* Bi₃SbTe₂ [C2/c, monoclinic]: SevenNet-0 (machine-learned potential) (remark: doubtful: it relaxed to a cell whose proportions differ from the given one's by over 8%) isotropic shear modulus μ (Hill approximation) 14.10 GPa, Young's modulus (Voigt–Reuss–Hill average) 38.14 GPa, Poisson's ratio from the Hill-averaged bulk and shear moduli 0.352, v_L (polycrystal) 2.752 km/s, transverse acoustic velocity v_T in polycrystalline form 1.314 km/s, θ_D from the mean sound velocity 135.8 K
* Cu-Zn-Al compound Cu₄Zn₃Al₂ [P3̄m1, trigonal]: PET-OMat-S (machine-learned potential) isotropic shear modulus μ (Hill approximation) 26.13 GPa, Young's modulus (Voigt–Reuss–Hill average) 72.75 GPa, elastic stiffness constant C11 195.5 GPa, elastic stiffness constant C12 86.98 GPa, elastic stiffness constant C13 60.65 GPa, elastic stiffness constant C33 206.3 GPa
* V3Sn5Ge [C2]: PET-OMat-S (machine-learned potential) isotropic shear modulus μ (Hill approximation) 52.16 GPa, Young's modulus (Voigt–Reuss–Hill average) 131.3 GPa, maximum zone-centre phonon frequency ω_max of the modelled cell 232.2 1/cm, mixing energy relative to VGe₂ and VSn₂ in the P6222 structure 27.94 meV/atom, Poisson's ratio from the Hill-averaged bulk and shear moduli 0.259, v_L (polycrystal) 4.485 km/s
* manganese iridium selenide Mn₃Ir₂Se₈ [C2/m, monoclinic]: MACE-MPA-0 (machine-learned potential) (remark: not the ground state) isotropic shear modulus μ (Hill approximation) 14.95 GPa, Young's modulus (Voigt–Reuss–Hill average) 40.00 GPa, maximum zone-centre phonon frequency ω_max of the modelled cell 230.4 1/cm, Poisson's ratio from the Hill-averaged bulk and shear moduli 0.337, v_L (polycrystal) 3.018 km/s, transverse acoustic velocity v_T in polycrystalline form 1.496 km/s
* Rb₂NaLiCu₂As₂ [Pm, monoclinic]: DFT (r2SCAN) isotropic shear modulus μ (Hill approximation) 10.54 GPa, Young's modulus (Voigt–Reuss–Hill average) 27.19 GPa, mixing energy relative to RbNaCuAs and RbLiCuAs in the P21/m structure 14.72 meV/atom, Poisson's ratio from the Hill-averaged bulk and shear moduli 0.289, v_L (polycrystal) 3.109 km/s, transverse acoustic velocity v_T in polycrystalline form 1.693 km/s
* tin sulfide SnS₂ [P4₂/nmc, tetragonal]: DFT-LDA isotropic shear modulus μ (Hill approximation) 17.37 GPa, Young's modulus (Voigt–Reuss–Hill average) 45.09 GPa, elastic stiffness constant C11 111.9 GPa, elastic stiffness constant C12 10.56 GPa, elastic stiffness constant C13 24.88 GPa, elastic stiffness constant C33 34.04 GPa
* Ca-Ag-Zn-Ga compound CaAg₄ZnGa₂ [R3̄m, rhombohedral]: PET-OMAD-S (machine-learned potential) isotropic shear modulus μ (Hill approximation) 19.78 GPa, Young's modulus (Voigt–Reuss–Hill average) 53.86 GPa, elastic stiffness constant C11 130.1 GPa, elastic stiffness constant C12 69.14 GPa, elastic stiffness constant C13 41.13 GPa, elastic stiffness constant C33 68.19 GPa
* SbH4I [P4/nmm]: HSE06+D3 (remark: doubtful: the differences between the cells may be largely numerical noise or rounding) isotropic shear modulus μ (Hill approximation) 7.50 GPa, Young's modulus (Voigt–Reuss–Hill average) 19.31 GPa, elastic stiffness constant C11 23.98 GPa, elastic stiffness constant C12 6.38 GPa, elastic stiffness constant C13 13.10 GPa, elastic stiffness constant C33 25.79 GPa
* CuAuB₂S₄ [P1, triclinic]: PET-OMat-S (machine-learned potential) isotropic shear modulus μ (Hill approximation) 29.21 GPa, Young's modulus (Voigt–Reuss–Hill average) 74.30 GPa, maximum zone-centre phonon frequency ω_max of the modelled cell 839.0 1/cm, mixing energy relative to CuBS₂ and AuBS₂ in the P21 structure 9.782 meV/atom, Poisson's ratio from the Hill-averaged bulk and shear moduli 0.272, v_L (polycrystal) 4.334 km/s
* Cd₅SeTe₄ [Imm2, orthorhombic]: PET-OMat-S (machine-learned potential) isotropic shear modulus μ (Hill approximation) 13.87 GPa, Young's modulus (Voigt–Reuss–Hill average) 36.85 GPa, Poisson's ratio from the Hill-averaged bulk and shear moduli 0.329, v_L (polycrystal) 3.152 km/s, transverse acoustic velocity v_T in polycrystalline form 1.593 km/s, θ_D from the mean sound velocity 162.6 K
* KInCl3 [R3]: SevenNet-l3i5 (machine-learned potential) isotropic shear modulus μ (Hill approximation) 4.11 GPa, Young's modulus (Voigt–Reuss–Hill average) 11.15 GPa, elastic stiffness constant C11 20.42 GPa, elastic stiffness constant C12 14.62 GPa, elastic stiffness constant C13 9.18 GPa, elastic stiffness constant C33 14.63 GPa
* BSi₂As [I4̄2d, tetragonal]: PET-MAD-S 1.6 (machine-learned potential) isotropic shear modulus μ (Hill approximation) 76.38 GPa, Young's modulus (Voigt–Reuss–Hill average) 185.0 GPa, elastic stiffness constant C11 180.8 GPa, elastic stiffness constant C12 65.89 GPa, elastic stiffness constant C13 71.02 GPa, elastic stiffness constant C33 182.4 GPa
* hafnium titanium selenide Hf₃TiSe₈ [P1, triclinic]: SevenNet-l3i5+D3(BJ) (machine-learned potential) isotropic shear modulus μ (Hill approximation) 27.42 GPa, Young's modulus (Voigt–Reuss–Hill average) 72.39 GPa, maximum zone-centre phonon frequency ω_max of the modelled cell 257.6 1/cm, mixing energy relative to HfSe₂ and TiSe₂ in the Pca21 structure 6.781 meV/atom, Poisson's ratio from the Hill-averaged bulk and shear moduli 0.320, v_L (polycrystal) 3.637 km/s
* Cr-Co compound Cr₃Co [Cmcm, orthorhombic]: MEAM (force field) isotropic shear modulus μ (Hill approximation) 74.95 GPa, Young's modulus (Voigt–Reuss–Hill average) 194.5 GPa, Poisson's ratio from the Hill-averaged bulk and shear moduli 0.297, v_L (polycrystal) 5.806 km/s, transverse acoustic velocity v_T in polycrystalline form 3.118 km/s, θ_D from the mean sound velocity 458.2 K
* Ti-V-Al compound Ti₂V₃Al [Amm2, orthorhombic]: PET-MAD-S 1.6 (machine-learned potential) isotropic shear modulus μ (Hill approximation) 39.78 GPa, Young's modulus (Voigt–Reuss–Hill average) 108.0 GPa, maximum zone-centre phonon frequency ω_max of the modelled cell 375.3 1/cm, Poisson's ratio from the Hill-averaged bulk and shear moduli 0.358, v_L (polycrystal) 5.928 km/s, transverse acoustic velocity v_T in polycrystalline form 2.791 km/s
* titanium gallium nitride Ti₁₀Ga₆N [P3̄1m, trigonal]: PET-OMAD-S (machine-learned potential) isotropic shear modulus μ (Hill approximation) 75.30 GPa, Young's modulus (Voigt–Reuss–Hill average) 187.4 GPa, elastic stiffness constant C11 240.3 GPa, elastic stiffness constant C12 78.01 GPa, elastic stiffness constant C13 76.81 GPa, elastic stiffness constant C33 170.8 GPa
* Ti₅C₄O [Immm, orthorhombic]: MACE-MPA-0 (machine-learned potential) isotropic shear modulus μ (Hill approximation) 178.2 GPa, Young's modulus (Voigt–Reuss–Hill average) 435.6 GPa, Poisson's ratio from the Hill-averaged bulk and shear moduli 0.222, v_L (polycrystal) 10.03 km/s, transverse acoustic velocity v_T in polycrystalline form 5.991 km/s, θ_D from the mean sound velocity 911.8 K
* Pd-Ni compound Pd₃Ni₇ [P6̄m2, hexagonal]: EAM (force field) isotropic shear modulus μ (Hill approximation) 53.84 GPa, Young's modulus (Voigt–Reuss–Hill average) 142.8 GPa, elastic stiffness constant C11 234.2 GPa, elastic stiffness constant C12 121.7 GPa, elastic stiffness constant C13 78.72 GPa, elastic stiffness constant C33 214.7 GPa
* Ti4CuPt3Al8 [I4/mmm]: MACE-MPA-0 (machine-learned potential) isotropic shear modulus μ (Hill approximation) 65.32 GPa, Young's modulus (Voigt–Reuss–Hill average) 170.6 GPa, maximum zone-centre phonon frequency ω_max of the modelled cell 302.6 1/cm, mixing energy relative to TiCuAl₂ and TiPtAl₂ in the P4/mmm structure -15.91 meV/atom, Poisson's ratio from the Hill-averaged bulk and shear moduli 0.306, v_L (polycrystal) 5.677 km/s
* Sc-Zr compound ScZr₈ [P6/mmm, hexagonal]: PET-MAD-S 1.6 (machine-learned potential) isotropic shear modulus μ (Hill approximation) 50.89 GPa, Young's modulus (Voigt–Reuss–Hill average) 127.0 GPa, elastic stiffness constant C11 170.2 GPa, elastic stiffness constant C12 61.22 GPa, elastic stiffness constant C13 24.35 GPa, elastic stiffness constant C33 195.3 GPa
* BaHBr₂ [P2/m, monoclinic]: DFT (r2SCAN) isotropic shear modulus μ (Hill approximation) 9.99 GPa, Young's modulus (Voigt–Reuss–Hill average) 26.69 GPa, Poisson's ratio from the Hill-averaged bulk and shear moduli 0.336, v_L (polycrystal) 3.086 km/s, transverse acoustic velocity v_T in polycrystalline form 1.532 km/s, θ_D from the mean sound velocity 166.4 K
* ZrS₂IBr [P1̄, triclinic]: PET-OMAD-S+D3(BJ) (machine-learned potential) isotropic shear modulus μ (Hill approximation) 15.36 GPa, Young's modulus (Voigt–Reuss–Hill average) 38.36 GPa, Poisson's ratio from the Hill-averaged bulk and shear moduli 0.249
* lithium gold hydride LiAuH₂ [R3̄m, rhombohedral]: PET-OMAD-S (machine-learned potential) isotropic shear modulus μ (Hill approximation) 18.53 GPa, Young's modulus (Voigt–Reuss–Hill average) 48.74 GPa, elastic stiffness constant C11 61.94 GPa, elastic stiffness constant C12 34.17 GPa, elastic stiffness constant C13 26.71 GPa, elastic stiffness constant C33 101.8 GPa
* calcium iridium gallium oxide Ca₂IrGaO₆ [C2/m, monoclinic]: MACE-MPA-0 (machine-learned potential) isotropic shear modulus μ (Hill approximation) 44.91 GPa, Young's modulus (Voigt–Reuss–Hill average) 122.4 GPa, maximum zone-centre phonon frequency ω_max of the modelled cell 673.2 1/cm, Poisson's ratio from the Hill-averaged bulk and shear moduli 0.362, v_L (polycrystal) 5.790 km/s, transverse acoustic velocity v_T in polycrystalline form 2.689 km/s
* Mn-Co compound Mn₅Co [P6̄2m, hexagonal]: MEAM (force field) isotropic shear modulus μ (Hill approximation) 39.35 GPa, Young's modulus (Voigt–Reuss–Hill average) 108.5 GPa, elastic stiffness constant C11 207.5 GPa, elastic stiffness constant C12 128.0 GPa, elastic stiffness constant C13 109.2 GPa, elastic stiffness constant C33 226.3 GPa
* Cd8SeSTe6 [Pm]: PET-OMAD-S (machine-learned potential) isotropic shear modulus μ (Hill approximation) 14.27 GPa, Young's modulus (Voigt–Reuss–Hill average) 38.54 GPa, maximum zone-centre phonon frequency ω_max of the modelled cell 255.8 1/cm, mixing energy relative to Cd₄STe₃ and Cd₄SeTe₃ in the R3m structure -0.487 meV/atom, Poisson's ratio from the Hill-averaged bulk and shear moduli 0.351, v_L (polycrystal) 3.291 km/s
* strontium hafnium telluride Sr₂HfTe₄ [Pbam, orthorhombic]: PET-OMAD-S (machine-learned potential) isotropic shear modulus μ (Hill approximation) 17.64 GPa, Young's modulus (Voigt–Reuss–Hill average) 45.42 GPa, Poisson's ratio from the Hill-averaged bulk and shear moduli 0.288, v_L (polycrystal) 3.119 km/s, transverse acoustic velocity v_T in polycrystalline form 1.703 km/s, θ_D from the mean sound velocity 175.0 K
* Ga₆P₅Sb [Cm, monoclinic]: MACE-MPA-0 (machine-learned potential) isotropic shear modulus μ (Hill approximation) 29.52 GPa, Young's modulus (Voigt–Reuss–Hill average) 77.35 GPa, Poisson's ratio from the Hill-averaged bulk and shear moduli 0.310, calculated Vickers hardness (empirical relation) 4.457 GPa, v_L (polycrystal) 4.947 km/s, transverse acoustic velocity v_T in polycrystalline form 2.595 km/s
* mercury zinc oxide HgZn₂O₃ [Fdd2, orthorhombic]: SevenNet-0 (machine-learned potential) isotropic shear modulus μ (Hill approximation) 27.50 GPa, Young's modulus (Voigt–Reuss–Hill average) 76.34 GPa, Poisson's ratio from the Hill-averaged bulk and shear moduli 0.388
* Pb₄SnSe₂Te₃ [Cm, monoclinic]: PET-OMAD-S (machine-learned potential) isotropic shear modulus μ (Hill approximation) 23.20 GPa, Young's modulus (Voigt–Reuss–Hill average) 58.99 GPa, Poisson's ratio from the Hill-averaged bulk and shear moduli 0.271, v_L (polycrystal) 3.041 km/s, transverse acoustic velocity v_T in polycrystalline form 1.704 km/s, θ_D from the mean sound velocity 179.9 K
* cesium gallium bismuth hydride CsGaBiH [P3m1, trigonal]: DFT (r2SCAN) isotropic shear modulus μ (Hill approximation) 13.77 GPa, Young's modulus (Voigt–Reuss–Hill average) 34.53 GPa, elastic stiffness constant C11 55.01 GPa, elastic stiffness constant C12 16.79 GPa, elastic stiffness constant C13 11.93 GPa, elastic stiffness constant C33 29.94 GPa
* Ta-Nb-Mo compound TaNb₂Mo₁₃ [P4/mmm, tetragonal]: DFT (r2SCAN) isotropic shear modulus μ (Hill approximation) 119.7 GPa, Young's modulus (Voigt–Reuss–Hill average) 310.8 GPa, mixing energy relative to Nb₃Mo₁₃ and Ta₃Mo₁₃ in the Pm3̄m structure -0.176 meV/atom, Poisson's ratio from the Hill-averaged bulk and shear moduli 0.299, v_L (polycrystal) 6.308 km/s, transverse acoustic velocity v_T in polycrystalline form 3.380 km/s